First-principles data

r2SCAN meta-GGA gives the (110) Heusler MnNi2Sn surface [No. 225] (6.3 Å thick film) (remark: doubtful: it includes the strain energy of another functional's geometry) an E_surf of 1.3 J/m².
r²SCAN+D3(BJ) predicts that the (11-20) InPSZn surface [No. 160] (16.0 Å thick film) has an E_surf of 0.7 J/m².
r²SCAN+rVV10 predicts that the (100) surface of Sc4Ge2O [I4/mmm] (10.3 Å film) has an E_surf of 1.5 J/m².
PET-OMAD-S (machine-learned potential) predicts that the (110) PdSrTe surface [No. 109] (18.8 Å thick film) has an E_surf of 0.6 J/m².
BEEF-vdW gives the (11-20) surface of La2Pt3NiIn2 [P3m1] (11.4 Å film) (remark: doubtful: it includes the strain energy of another functional's geometry) an E_surf of 1.0 J/m².
HSE12 predicts that the (0001) Sn2V surface [No. 180] (4.9 Å thick film) (remark: doubtful: it includes the strain energy of another functional's geometry) has an E_surf of 0.4 J/m².
r²SCAN+D3(BJ)-ATM+SOC gives the (100) Bi2Ca2Cd surface [No. 36] (9.5 Å thick film) (remark: doubtful: it includes the strain energy of another functional's geometry) an E_surf of 0.8 J/m².
PET-MAD-S 1.6 (machine-learned potential) predicts that the (010) surface of Ag2In [Pnma] (8.4 Å film) has an E_surf of 0.8 J/m².